Simulation summary

When YScN2 in No. 12 is calculated with DFT (PBEsol), the shortest Y nearest-neighbour distance is 2.317 Å and the longest Y bond length in the first coordination shell is 2.425 Å.
We ran DFT (PBEsol) on In2YAl3N6 in No. 8 and found that its shortest Y nearest-neighbour distance is 2.160 Å and its longest Y bond length in the first coordination shell is 2.220 Å.